At the HSE06 level, C on O's site next to a vacancy of O in HfZrO4 (space group Pc) (polar orthorhombic phase, Hf and Zr in alternate (001) planes, charge -1, spin 1/2, on the O site with 1 Hf and 2 Zr at a mean 2.11 Å and the O site with 2 Hf and 2 Zr at a mean 2.19 Å, about C1 symmetry, nucleus: Zr with 6 O at 2.11 to 2.23 Å, with the most spin) (remark: this charge is never the stable one) shows a f-projected spin magnetization within the atom's PAW sphere of 0.001 electrons. At the HSE06 level, C on O's site in monoclinic ZrO2 (space group P21/c) (charge -1, spin 1/2, on the O site with 4 Zr at a mean 2.21 Å, about C1 symmetry, nucleus: Zr with 6 O at 2.10 to 2.25 Å and 1 C at 2.24 Å, 2.24 Å from the atom with the most spin) (remark: this charge is never the stable one) shows a f-projected spin magnetization within the atom's PAW sphere of 0.001 electrons.